{"formula": "melt-quenched amorphous Ge28Si20Te30Se22 (at.%)", "xc": "r2SCAN+rVV10", "remark": "a learned potential made the glass", "harmonic vibrational heat capacity per unit mass at 100 K [J/g·K]": 0.201, "harmonic vibrational heat capacity per unit mass at 150 K [J/g·K]": 0.241, "harmonic vibrational heat capacity per unit mass at 200 K [J/g·K]": 0.263, "harmonic vibrational heat capacity per unit mass at 250 K [J/g·K]": 0.276, "harmonic vibrational heat capacity per unit mass at 300 K [J/g·K]": 0.284, "harmonic vibrational heat capacity per unit mass at 400 K [J/g·K]": 0.293}
{"formula": "melt-quenched amorphous (ZrO2)0.83(Ta2O5)0.17", "xc": "r2SCAN with HSE06's shift", "remark": "a learned potential made the glass", "calculated Tauc gap energy ET [eV]": 4.866, "refractive index at a wavelength of 633 nm": 2.149}
{"formula": "melt-quenched amorphous (SnO2)0.773(In2O3)0.147(Ga2O3)0.08", "xc": "r2SCAN+rVV10", "remark": "a learned potential made the glass; this method failed its lab check; its conductivities tend to be low", "vibrational thermal conductivity at 600 K in the Allen–Feldman model [W/m-K]": 0.909}
{"formula": "melt-quenched amorphous (SnO2)0.515(In2O3)0.17(ZnO)0.199(WO3)0.117", "xc": "r2SCAN+rVV10", "remark": "a learned potential made the glass", "ε∞": 4.29, "static permittivity εs": 16.5}